{"compound": "MnFe4 intermetallic", "space_group": "#139", "system": "-1% biaxial strain in the (001) plane", "method": "CHGNet 0.3.0 (machine-learned potential)", "strain-induced change in total energy [meV atom⁻¹]": 0.139, "average in-plane stress (tensile positive) [GPa]": -0.299}
{"compound": "Ti2Co3Al3 intermetallic", "space_group": "#115", "system": "+1.5% biaxial strain in the (001) plane, other dimensions held", "method": "PET-OMat-S (machine-learned potential)", "strain-induced change in total energy [meV atom⁻¹]": 5.512, "average in-plane stress (tensile positive) [GPa]": 4.273}